Within DFT-LDA, Cu₂HgSnTe₄ (space group I4̄2m, no. 121) (sheared by +2.25% between the [110] and [001] axes) is found to have an energy relative to the unstrained cell of 1.354 meV/atom and a shear stress of 0.663 GPa.
wurtzite gallium(III) nitride ([11̄00] axis strained uniaxially by -1.2%) was studied in PET-OMat-S (machine-learned potential), where its energy relative to the unstrained cell equals 1.609 meV/atom and its uniaxial stress, positive in tension equals -3.600 GPa.
Within PET-OMAD-S (machine-learned potential), wurtzite zinc(II) sulfide (space group P6₃mc, no. 186) (under uniaxial strain of -2.4% in the [112̄0] direction, other dimensions fixed) is found to have an energy relative to the unstrained cell of 4.522 meV/atom and a uniaxial stress, positive in tension of -3.184 GPa.
Mo4W5 (space group P-3m1) (+4.5% shear strain between [1-100] and [0001]) was studied in r2SCAN+rVV10+SOC (remark: doubtful), where its energy relative to the unstrained cell equals 15.38 meV/atom.
stannite Cu2CdSiTe4 (space group I-42m) (+3% biaxial strain in the (110) plane) was studied in SevenNet-l3i5+D3(BJ) (machine-learned potential), where its energy relative to the unstrained cell equals 13.16 meV/atom and its mean in-plane stress, positive in tension equals 2.507 GPa.
Within r2SCAN meta-GGA, PtS (space group P42/mmc) (+0.75% shear strain between [001] and [100]) is found to have an energy relative to the unstrained cell of 0.098 meV/atom and a shear stress of 0.215 GPa.
Within OFR2, BaPt₂As (space group I4̄2d, no. 122) ([110] axis strained uniaxially by -2%) is found to have an energy relative to the unstrained cell of 1.215 meV/atom and a uniaxial stress, positive in tension of -0.669 GPa.
Within r2SCAN+D3(BJ), Hf₃PtSe₈ (space group P3̄m1, no. 164) (-0.8% isotropic strain within the (0001) plane) is found to have an energy relative to the unstrained cell of 1.557 meV/atom and a mean in-plane stress, positive in tension of -1.294 GPa.